Computed values

r2SCAN with HSE06 band edges gives F on S's site in chalcopyrite CuAlS2 in I-42d (remark: further charges may be stable) a (+/−) level relative to the valence band maximum of 2.16 eV and a (+/−) level's depth below the conduction band minimum of 0.99 eV.
r2SCAN with HSE06 band edges predicts that chlorine incorporated on the oxygen sublattice in alpha-magnesium sulfate (Wyckoff position 8g (0.23, 0.46, 0.25)) has a (0/−) level relative to the valence band maximum of 4.58 eV and a (0/−) level's depth below the conduction band minimum of 3.21 eV.
r2SCAN with HSE06 band edges gives germanium incorporated on the phosphorus sublattice in strontium phosphide SrP3 in C2/m (atomic position 4i: 0.42, 0, 0.13) a (0/−) level relative to the valence band maximum of 0.04 eV and a (0/−) level's depth below the conduction band minimum of 0.93 eV.
r2SCAN with HSE06 band edges predicts that the tin self-interstitial in magnesium tin oxide MgSn2O3 in Pnma (remark: further charges may be stable) has a (2+/0) level relative to the valence band maximum of 0.78 eV and a (2+/0) level's depth below the conduction band minimum of 0.84 eV.
r2SCAN with HSE06 band edges gives an interstitial hydrogen atom in potassium bismuth fluoride KBi4F13 in I-4 a (+/−) level relative to the valence band maximum of 4.62 eV and a (+/−) level's depth below the conduction band minimum of 1.99 eV.
r2SCAN with HSE06 band edges gives the aluminum self-interstitial in gallium aluminum nitride GaAl2N3 in Cc a (3+/+) level relative to the valence band maximum of 3.47 eV, a (3+/+) level's depth below the conduction band minimum of 1.10 eV, a (+/0) level relative to the valence band maximum of 4.16 eV and a (+/0) level's depth below the conduction band minimum of 0.41 eV.
r2SCAN with HSE06 band edges predicts that boron incorporated on the silicon sublattice in coesite (silica) (Wyck. 8f, x/a = 0.22, y/b = 0.41, z/c = 0.46) (remark: further charges may be stable) has a (0/−) level relative to the valence band maximum of 2.66 eV and a (0/−) level's depth below the conduction band minimum of 5.04 eV.
r2SCAN with HSE06 band edges gives arsenic incorporated on the silicon sublattice in La2Si2O7 (lanthanum disilicate) in C2/m a (+/−) level relative to the valence band maximum of 3.44 eV, a (+/−) level's depth below the conduction band minimum of 2.78 eV, a (−/3−) level relative to the valence band maximum of 5.32 eV and a (−/3−) level's depth below the conduction band minimum of 0.91 eV.